Simulation summary

r2SCAN predicts that Zn4BeSi2O8(O2) [P21] has a density of 4.20 g/cm³, an energy above competing phases of 133 meV/atom and a cohesive energy of 4.87 eV/atom. r2SCAN predicts that Pr3Ir7Ga2 [R-3m] has a density of 14.55 g/cm³, an energy above competing phases of -13 meV/atom and a states at Fermi level of 0.61 per eV per atom. r2SCAN predicts that HfTa3Ni3Al5 [Cm] has a density of 9.84 g/cm³, an energy above competing phases of 30 meV/atom, a cohesive energy of 5.71 eV/atom and a states at Fermi level of 0.62 per eV per atom. r2SCAN predicts that Ta3Re3Si2B [P-62m] has a density of 15.50 g/cm³, a cohesive energy of 7.50 eV/atom and a states at Fermi level of 0.392 per eV per atom. r2SCAN gives W2O5 [P-1] a density of 9.14 g/cm³, a cohesive energy of 6.52 eV/atom and a states at Fermi level of 0.177 per eV per atom. r2SCAN predicts that Hf2ZrO3 [P-62m] has a density of 10.95 g/cm³, an energy above competing phases of 66 meV/atom and a cohesive energy of 7.30 eV/atom. r2SCAN predicts that Y2Hf2Cu2O [I4/mmm] has a density of 8.49 g/cm³, an energy above competing phases of 58 meV/atom, a cohesive energy of 5.51 eV/atom and a states at Fermi level of 0.12 per eV per atom. r2SCAN predicts that La3Ti4O12 [R-3c] has a density of 5.62 g/cm³, an energy above competing phases of 24 meV/atom, a cohesive energy of 6.96 eV/atom and a states at Fermi level of 0.23 per eV per atom.